gas-phase dissociation Sn(NEtMe)2⁺ → Sn(NEtMe)⁺ + NEtMe by ωB97M-V//ωB97X-D3(BJ) (remark: not checked against measurements) => dissociation energy (T = 0 K) 1.64 eV
removal of one neutral oxygen atom from gaseous FeO(OH)⁻ to leave Fe(OH)⁻ by ωB97M-V//ωB97X-D3(BJ) (remark: not checked against measurements; unsure, as CCSD(T) disagrees) => dissociation energy (T = 0 K) 5.26 eV
gas-phase dissociation IrCp(CO)(N2)⁻ (in loosely held pieces) → IrCp(CO)⁻ + N2 by ωB97M-V//ωB97X-D3(BJ) (remark: not checked against measurements) => dissociation energy (T = 0 K) 0.06 eV
the gas-phase dissociation MnI(CO)5⁻ → MnI(CO)4⁻ + CO by ωB97M-V//ωB97X-D3(BJ) (remark: not checked against measurements) => dissociation energy (T = 0 K) 0.33 eV